compound; case; functional; remark; lower limit of log10 of the uptake-rate ratio Cu(111)/TiO₂ at 150 °C; lower limit of log10 of the uptake-rate ratio Cu(111)/TiO₂ at 250 °C; lower limit of log10 of the uptake-rate ratio Cu(111)/TiO₂ at 350 °C; upper limit of log10(R_Cu(111)/R_TiO₂) for uptake at 150 °C; upper limit of log10(R_Cu(111)/R_TiO₂) for uptake at 250 °C; upper limit of log10(R_Cu(111)/R_TiO₂) for uptake at 350 °C
clean Cu(111) compared with amorphous TiO₂ with an OH density of 4.1 nm⁻²; "initial uptake of HfCl4 after the inhibitor pyridine (100 Pa; a full layer wherever it stays), precursor gas at 10 Pa"; transition-state theory on rev-vdW-DF2//r2SCAN+rVV10 (no better than guessing on published processes); "this method missed its lab check on sticking probabilities; first steps on ideal surfaces, not a film's selectivity; one patch of a glass that a learned potential made; the limits are for a further step that takes 1 s or no time; this approach missed its lab check on selectivity; uptake on Cu(111) is rough; uptake on TiO2 may be too high"; -8.8; -10.2; -11.1; 0.0; 0.0; -0.1